DFT results

When a Re(Os) center in Li4OsH6 in R-3c, rhombohedral (1 in 4) is calculated with DFT-PBEsol, the theoretical largest Eg near the Fermi energy is 2.090 eV and the theoretical HOMO-LUMO gap is 0.000 eV.
We ran MS0 on a Zn(Hg) center in Cd3HgS4 in P-43m, cubic (1 in 4) and found that its theoretical largest Eg near the Fermi energy is 1.199 eV and its theoretical HOMO-LUMO gap is 1.199 eV.
We ran DFT-r2SCAN on Tl2Cu2HfSe4 in C2/m, monoclinic and found that its theoretical largest Eg near the Fermi energy is 0.413 eV and its theoretical HOMO-LUMO gap is 0.413 eV.
We ran DFT-HSE06 on Pb4F7I in Cmcm, orthorhombic and found that its theoretical largest Eg near the Fermi energy is 3.832 eV and its theoretical HOMO-LUMO gap is 3.832 eV.
When Pb3Zr2TiO9 in Amm2 is calculated with optB88-vdW, the theoretical largest Eg near the Fermi energy is 2.879 eV and the theoretical HOMO-LUMO gap is 2.879 eV.
We ran DFT (LDA) on CdZn7S6Se2 in P1, triclinic and found that its theoretical largest Eg near the Fermi energy is 1.383 eV and its theoretical HOMO-LUMO gap is 1.383 eV.
We ran DFT-HSE06 on Rb3ScBr6 in R-3, rhombohedral and found that its theoretical largest Eg near the Fermi energy is 4.901 eV and its theoretical HOMO-LUMO gap is 4.901 eV.
We ran DFT-HSE06 on a Sb(Te) center in a sheet of ZrTeS4 (1 in 6) and found that its theoretical largest Eg near the Fermi energy is 1.344 eV and its theoretical HOMO-LUMO gap is 0.000 eV.